Ta2Si (I4/mcm), freestanding 0.39-nm-thick (101)-oriented thin film, 6 atomic planes, Ta termination top and bottom, bulk-truncated d_12(Ta–Si) = 0.34 Å, 300 K, I ∥ [010]; PBEsol + non-self-consistent spin-orbit coupling on rescaled r2SCAN geometries (remark: not checked against measurements); ballistic conductance per width: 3.15 G₀/nm; ballistic conductance per cross-sectional area: 0.626 ×10¹⁵ S/m²; ratio to the bulk's ballistic conductance per area: 2.43; ratio to the bulk's conductivity (at the same constant relaxation time): 2.58